Calculations on the gas-phase reaction La(NCO)3 → La(NCO)2 + NCO with PBE0-D3(BJ) yield a La-N internuclear distance to the outgoing ligand in the undissociated reactant of 2.271 Å, a total Wiberg-Mayer bond order to the leaving ligand of 0.83, a relaxed force constant of the dissociating bond of 187 N/m, an atoms-in-molecules (AIM) charge on the leaving ligand in the reactant of -0.74 e and a vertical electronic dissociation energy (unrelaxed fragments) of 508 kJ mol⁻¹.
Calculations on the gas-phase reaction LaCp2(NHMe) → LaCp2 + NHMe with PBE0-D3(BJ) yield a La-N internuclear distance to the outgoing ligand in the undissociated reactant of 2.260 Å, a total Wiberg-Mayer bond order to the leaving ligand of 1.07, a relaxed force constant of the dissociating bond of 185 N/m, an atoms-in-molecules (AIM) charge on the leaving ligand in the reactant of -0.64 e and a vertical electronic dissociation energy (unrelaxed fragments) of 361 kJ mol⁻¹.